We ran r2SCAN on ZnHfF6 (Fm-3m, #225) and found that its E_form is -3.50 eV per atom. We ran r2SCAN on RhTe (P63/mmc) and found that its E_form is -0.34 eV per atom. When In2Cr2F7 (Cmmm, #65) is calculated with r2SCAN+U+rVV10, the E_form is -2.36 eV per atom. We ran r2SCAN on Fe2AsP3 (Pm, #6) and found that its E_form is -0.34 eV per atom. When CuScHfS4 (Imma, #74) is calculated with r2SCAN, the E_form is -1.66 eV per atom. We ran r2SCAN on lithium sodalite (Li4Al3Si3O12Cl) and found that its E_form is -2.95 eV per atom. We ran r2SCAN+rVV10 on InAsS4 (I-4, #82) and found that its E_form is -0.31 eV per atom. We ran r2SCAN on La3CuSiS7 (P63, #173) and found that its E_form is -1.90 eV per atom. Experiment gives EuF3 (Pnma) a formation enthalpy of -1619.2 kJ/mol, or -4.1955 eV/atom (orthorhombic, 298 K). We ran r2SCAN on orthorhombic europium trifluoride and found that its E_form is -3.99 eV per atom. We ran r2SCAN+rVV10 on Ba3Ag2S4 (C2/m, #12) and found that its E_form is -1.67 eV per atom. When WMoS4 (Cmm2, #35) is calculated with r2SCAN+rVV10, the E_form is -0.95 eV per atom. When Pd7P3 (R-3, #148) is calculated with r2SCAN, the E_form is -0.50 eV per atom. When AgSeF6 (Fm-3m, #225) is calculated with r2SCAN, the E_form is -1.55 eV per atom. When calcium magnesium oxide (Pmmn, #59) is calculated with r2SCAN, the E_form is -3.00 eV per atom. We ran r2SCAN+rVV10 on NpSe (Fm-3m) and found that its E_form is -1.70 eV per atom. When lithium tellurate (P4122, #91) is calculated with r2SCAN, the E_form is -1.68 eV per atom. When CaBiO2Cl (P21/m) is calculated with r2SCAN, the E_form is -2.24 eV per atom. We ran r2SCAN on Ba2Ir3O8 (C2/m) and found that its E_form is -1.58 eV per atom. We ran r2SCAN on GaAlO3 (Pna21, #33) and found that its E_form is -2.67 eV per atom. When Ba4La2RuSbO12 (C2/m, #12) is calculated with r2SCAN, the E_form is -2.76 eV per atom. When HgCdTe2 (Pmn21, #31) is calculated with r2SCAN+rVV10, the E_form is -0.33 eV per atom. When orthorhombic perovskite lanthanum scandate is calculated with r2SCAN, the E_form is -3.83 eV per atom. We ran r2SCAN+U on cerium monoxide (Fm-3m, #225) and found that its E_form is -3.17 eV per atom. When ScB2C2 (Pbam, #55) is calculated with r2SCAN, the E_form is -0.54 eV per atom.